Simulation summary

Task: estimate the harmonic transition-state theory on r2SCAN+rVV10//rev-vdW-DF2 result for Si<sub>2</sub>H<sub>6</sub>(ads) → 2 SiH<sub>3</sub>(ads) on Mo(110) with 10.7 preadsorbed O atoms per nm² (A = 1.12 nm²) (remark: the same calculation in rev-vdW-DF2 missed its lab check on clean surfaces' barriers; the layer rearranges into a higher form than its reference, and a lower one may exist; an adsorbed state may be short-lived; the layer has a lower arrangement that the search missed).
Answer: log10 of the backward rate constant in s⁻¹ (300 °C, per site at unit coverages) -8.9